First-principles data

* Cu3AsS4 [I-42m], P substituting for As, 1 in 4: GGA-PBEsol electronic DOS in a window of about ±0.4 eV centered on the Fermi energy 0.225 states/eV per atom